crystal & space group & case & functional & remark & electron affinity [eV] \\
\hline
calcium magnesium antimonide (CaMgSb₂) & Pmmn & (100) facet, d_slab = 8.7 Å & HSE06 & - & 3.6 \\
(112̄0) GaRbSbH surface & P3m1 & d_slab = 8.7 Å & HISS & - & 2.4 \\
(112̄0) NaBC surface & P6₃/mmc & d_slab = 4.2 Å & PBEsol & - & 2.7 \\
BaSr5O6 & C2/m & (010) surface, 5.5 Å film & SG4 & - & 1.7 \\
magnesium mercury zinc sulfide (Mg₂HgZnS₄) & I4̄2m & (100) facet, d_slab = 14.2 Å & WC & - & 3.5 \\
HgGa2Po4 & I-42m & (101) surface, 5.5 Å film & HISS+SOC & - & 3.6 \\
AlAsSiS & - & Ga_Al defect in a sheet, substitution level 1/12 & LDA & doubtful & 3.9 \\
cadmium zinc oxide (CdZn₂O₃) & Cc & (010) facet, d_slab = 15.1 Å & BEEF-vdW & - & 5.1 \\
potassium gold bromide (KAuBr₃) & - & thin (100)-oriented layer, around 11 Å in thickness, indices relative to the ordered structure's axes, outermost Br exchanged for Cl & BLYP+D3(BJ) & - & 4.8 \\
PdS & P42/mmc & (101) surface, 9.1 Å film & PBEsol & - & 5.2 \\
InRhBr6 & C2 & sheet, 2 layers & optB86b-vdW & - & 4.8 \\
yttrium scandium gallium nitride (Y₂Sc₃GaN₆) & C2/m & (100) facet, d_slab = 13.7 Å & PBEsol & - & 2.8 \\
indium hafnium oxide (In₂HfO₅) & Cmcm & (001) facet, d_slab = 16.1 Å & r²SCAN+D3(BJ) & - & 3.6 \\
cesium gold telluride (CsAuTe) & Pmma & (001) facet, d_slab = 21.8 Å & EV93 & - & 1.4 \\
rubidium lithium fluoride (RbLi₂F₃) & I4/mmm & (100) facet, d_slab = 3.9 Å & PBEsol & - & 1.1 \\
indium bismuth selenide (InBiSe₂) & R3m & (112̄0) facet, d_slab = 8.4 Å & HLE17 & - & 4.0 \\
Zn3SSeTe & Imm2 & (100) surface, 4.0 Å film & r2SCAN & - & 3.1 \\
calcium magnesium germanide (CaMgGe) & Pnma & (100) facet, d_slab = 18.5 Å & r²SCAN+rVV10 & - & 1.9 \\
molybdenum zinc indium fluoride (MoZnInF₆) & P312 & (112̄0) facet, d_slab = 8.2 Å & HSE06 & - & 2.9 \\
Cs2CaI4 & I4/mmm & (100) surface, 15.1 Å film & r2SCAN & - & 1.5 \\
calcium magnesium sulfide (Ca₅MgS₆) & C2/m & (010) facet, d_slab = 17.7 Å & TASK & - & 0.8 \\
molybdenum ruthenium telluride (Mo₂RuTe₄) & P1̄ & (010) facet, d_slab = 13.9 Å & LDA & - & 4.6 \\
beryllium zinc telluride (BeZnTe₂) & I4̄2d & (110) facet, d_slab = 10.3 Å & r²SCAN+SOC & - & 3.3 \\
Bi2STeI2 & - & sheet & r²SCAN+D4 & doubtful & 4.6 \\